r2SCAN predicts that CoSe2 (C2/m) (under 3 GPa pressure) has a largest Se–ligand distance in the first coordination shell of 2.550 Å and a (V − V_0)/V_0 of -2.780 %. r2SCAN+D3(BJ) predicts that ZrPtSe3Te (Cm) (under 1 GPa pressure) has a largest Se–ligand distance in the first coordination shell of 2.785 Å and a (V − V_0)/V_0 of -3.198 %. r2SCAN+D3(BJ) gives C14N2H6SeS (P1) (under 6 GPa pressure) a largest Se–ligand distance in the first coordination shell of 1.884 Å and a (V − V_0)/V_0 of -20.45 %. HSE06 gives CuCoSnSe4 (Imma) (under biaxial strain of +1% in the (001) plane) a largest Se–ligand distance in the first coordination shell of 2.673 Å and a relative change in the (001) interplanar spacing of -0.944 %. r2SCAN+D3(BJ) predicts that Cu4HfZrSe6 (Pm) (uniaxial strain ε = +1.6% along [010]) has a largest Se–ligand distance in the first coordination shell of 2.807 Å and an average lateral strain of -0.485 %. HSE06 predicts that LaYbSe2S (Cmc2_1) has a largest Se–ligand distance in the first coordination shell of 2.954 Å. r2SCAN predicts that Ge7Se6Te (C2/m) (under 1.5 GPa pressure) has a largest Se–ligand distance in the first coordination shell of 2.871 Å and a (V − V_0)/V_0 of -2.446 %. HSE06 gives Tl2Cu2ZrSe4 (C2/m) (under biaxial strain of -1% in the (001) plane) a largest Se–ligand distance in the first coordination shell of 2.712 Å.